First-principles data

## a-Ga-Zn-O (cation ratio Ga:Zn = 1:5), O atom (neighbours Ga at 1.86 Å (which has 3 O), Ga at 1.90 Å (4 O), Zn at 2.07 Å (5 O), Zn at 2.46 Å (5 O); 2.83 Å from the defect) at an O vacancy holding one H (charge 0; as H on metal; the missing O was bonded to 1 Ga and 2 Zn; nearest metals Zn at 1.6 Å, Ga at 1.9 Å, Zn at 1.9 Å, Zn at 3.1 Å and Zn at 3.5 Å)
r2SCAN meta-GGA results
remark: not checked against measurements; a learned potential made the glass; it may ionize in a larger cell; this form is never the stable one in HSE06
Fermi contact coupling A_iso of ¹⁷O: -65.4 MHz
smallest-magnitude principal value of the ¹⁷O hyperfine tensor: -52.5 MHz
¹⁷O hyperfine tensor eigenvalue of second-largest magnitude: -52.7 MHz
¹⁷O hyperfine tensor eigenvalue of greatest magnitude: -91.0 MHz